First-principles data

With DFT-r2SCAN, we obtain for orthorhombic AuCa<sub>2</sub>In<sub>3</sub> (space group Pmm2, orthorhombic) a free-carrier plasma frequency of 4.90 eV, a square root of the mean-square Fermi velocity of 8.67 ×10⁵ m/s, a λ × ρ<sub>0</sub> of 18.8 ×10⁻¹⁶ Ω m², a minimum plasma energy ħω_p of 3.26 eV, a maximum plasma frequency of 7.02 eV and a resistivity–mean free path product along the best axis of 10.1 ×10⁻¹⁶ Ω m².